{"compound": "platinum diselenide/zirconium nitride bromide heterobilayer", "method": "r²SCAN+rVV10 with HSE06 band edges", "conduction band offset ΔE_c (positive if lower in the bottom layer) [eV]": 0.339}
{"compound": "copper(100) (Fm-3m)/calcium metaniobate (010) (Pbcn) interface", "method": "r²SCAN+rVV10", "shortest distance across the interface [Å]": 1.94, "interfacial dipole energy [eV]": 0.0468}
{"compound": "KYS2(10-11) (R-3m)/silicon(100) (Fd-3m), lattice match 3", "method": "r²SCAN+rVV10 with HSE06 band edges", "valence band offset ΔE_v (positive if lower in the substrate) [eV]": -1.81, "conduction band offset ΔE_c (positive if lower in the substrate) [eV]": 0.327}
{"compound": "thorium dioxide (110) (Fm-3m)/zinc selenide (110) (F-43m)", "method": "r²SCAN+rVV10 with HSE06 band edges", "valence band offset ΔE_v (positive if lower in the substrate) [eV]": -2.33, "conduction band offset ΔE_c (positive if lower in the substrate) [eV]": 1.36}